Simulation summary

compound; symmetry; case; functional; remark; result; measured
tantalum antimonide Ta5Sb4; I4/m, tetragonal; -; r²SCAN+rVV10, for the best-conducting or the mean polarisation; above a zero of ε1 at 0.42 eV that is too damped to count; lowest plasmon energy for the most conductive or the average polarisation 19.28 eV; -
intermetallic Pr2Rh2Cu; Cmce, orthorhombic; -; r2SCAN meta-GGA; -; bulk modulus B0 103 GPa; -
lithium lutetium germanide LiLu4Ge4; Pnma, orthorhombic; -; r2SCAN meta-GGA; -; mean atomic volume 21 Å³/atom; -
Ge2TeSe; Pm; -; HSEsol; -; computed VBM–CBM gap 0.5 eV; -
MgCdSeS; P3m1; -; r2SCAN meta-GGA; -; ion-clamped dielectric constant (r²SCAN) 4.89; -
CaGeO5Zr; P-1, triclinic; -; DD-r²SCANH with spin-orbit coupling; -; bandgap difference (lowest direct − fundamental, DD-r2SCANH) 0.00 eV; -
indium gallium nitride InGa3N4; Cm, monoclinic; -; r²SCAN with independent particles and G0W0's gap, at 589 nm; -; "optical birefringence at λ = 589 nm (provided ħω is below the direct bandgap) 0.035; sub-direct-gap refractive index n(589 nm) 2.44"; -
GeIn2Se; I-42d, tetragonal; -; Boltzmann equation in r²SCAN; -; "Wigner coherence term as a fraction of the total lattice thermal conductivity at 300 K (r2SCAN, Boltzmann transport) 1.86 %; maximum-to-minimum directional phonon thermal conductivity ratio at 300 K from the r²SCAN functional 1.03; κ_lat along the lowest-conductivity axis (T = 300 K, r²SCAN) 5.99 W/(m K); r2SCAN average phonon linewidth-to-frequency ratio at 300 K 1.5 %; lattice thermal conductivity (κxx + κyy + κzz)/3 at 300 K (r2SCAN, BTE) 6.13 W/(m K)"; -
barium tantalum oxide Ba5Ta4O15; P-3m1, trigonal; -; r2SCAN meta-GGA; -; "lattice thermal conductivity κa at 300 K from r2SCAN BTE calculations 3.80 W/(m K); b-axis lattice thermal conductivity at 300 K from the Boltzmann transport equation with r2SCAN 3.80 W/(m K); c-axis phonon thermal conductivity κph at T = 300 K (Boltzmann transport equation, r²SCAN meta-GGA) 2.34 W/(m K); phonon mean free path at 50% cumulative lattice thermal conductivity at 300 K (BTE, r2SCAN) 12.8 nm; r2SCAN-BTE orientationally averaged lattice thermal conductivity at 300 K in the isotopically pure limit 3.32 W/(m K); 4-phonon to total scattering rate ratio for heat-carrying modes (phonon BTE, r2SCAN, 300 K) 9.5 %"; -
HgMgP4SiSn; I-4, tetragonal; -; r²SCANh; -; mean atomic volume 23 Å³/atom; -
sodium copper oxide Na2CuO2; Cmc2_1, orthorhombic; -; r2SCAN meta-GGA; -; magnetization M 0.0 Bohr magnetons per atom; -
thallium bismuth telluride TlBi2Te; P4/mmm, tetragonal; -; r²SCAN+rVV10; -; magnetization M 0.0 Bohr magnetons per atom; -
GaO3Si; I4_1/a, tetragonal; -; HSE06 hybrid DFT; -; "computed minimum direct band gap 4.44 eV; computed band gap in the presence of spin-orbit coupling 4.42 eV"; -
As4Be2GeSi; I-4, tetragonal; -; DD-r²SCANH with spin-orbit coupling; -; bandgap difference (lowest direct − fundamental, DD-r2SCANH) 0.53 eV; -
yttrium indium selenide YInSe3; R3m, rhombohedral; -; r²SCAN+rVV10; without LO-TO splitting; top zone-centre optical mode 248 1/cm; -
scandium hafnium nitride Sc2HfN3; C2/m, monoclinic; (1 3 1)-oriented surface; r2SCAN meta-GGA; -; surface energy γ 1.5 J/m²; -
molybdenum oxide Mo2O3; R-3c, rhombohedral; temperature: 300; Boltzmann equation in the hybrid HSE06; without scattering by spins, k-mesh untested; "average lattice thermal conductivity at 300 K from the Boltzmann transport equation (HSE06) 7.70 W/(m K); HSE06-BTE phonon thermal conductivity at 300 K, minimised over all directions 4.28 W/(m K); κph anisotropy ratio (max/min, 300 K, HSE06-BTE) 3.39"; -
CuCrO4; Cmcm; -; HSE06, on the structure from r²SCAN+U; -; high-frequency dielectric constant 4.37; -
lanthanum tin telluride La2SnTe; C2/c, monoclinic; -; HSE06 hybrid DFT; -; "calculated density 6.22 g cm⁻³; formation energy with respect to competing phases 15 meV atom⁻¹"; -
cesium cerium oxide Cs2CeO3; Cmc2_1, orthorhombic; -; r2SCAN meta-GGA; -; "calculated density 5.22 g cm⁻³; formation energy with respect to competing phases -37 meV atom⁻¹; energy of cohesion 4.83 eV atom⁻¹"; -
GeSe2; Fdd2, orthorhombic; start: r²SCAN, carriers: electrons; G0W0 from r²SCAN; -; "G0W0 electron effective mass along the lightest direction 1.36 mₑ; G₀W₀ conduction-band effective mass in the heavy-mass direction 2.51 mₑ; assured m*_DOS,e (G₀W₀) 2.33 mₑ; electron complexity factor (G0W0) 1.4; assured electron Fermi-surface complexity factor Nv*K* at the G₀W₀ level 1.4"; -
Cu2ZnGeTeS3; P1; temperature: 600, bands: hse06, carriers: electrons, doping: 19; strained cells' stresses (r²SCAN); -; input longitudinal modulus for the AMSET calculation 118 GPa; -
FO7RuTa2; Cmmm, orthorhombic; -; r2SCAN meta-GGA; -; "maximum local magnetic moment 1.32 μ_B; magnetization 0.00 T"; -
indium selenide In2Se3; Cc, monoclinic; temperature: 300; r²SCAN+rVV10; -; "max. principal κL (300 K, BTE, r2SCAN) 2.63 W/(m K); r2SCAN-BTE orientationally averaged lattice thermal conductivity at 300 K in the isotopically pure limit 2.16 W/(m K); 4-phonon to total scattering rate ratio for heat-carrying modes (phonon BTE, r2SCAN, 300 K) 17.8 %; phonon mean free path at 50% cumulative lattice thermal conductivity at 300 K (BTE, r2SCAN) 41.4 nm; lattice thermal conductivity κa at 300 K from r2SCAN BTE calculations 2.36 W/(m K); b-axis lattice thermal conductivity at 300 K from the Boltzmann transport equation with r2SCAN 1.64 W/(m K)"; In2Se3 (β, R-3m): thermal conductivity = 4 W/(m K) (in the basal plane, 5 nm thick layer, micro-Raman with FEA)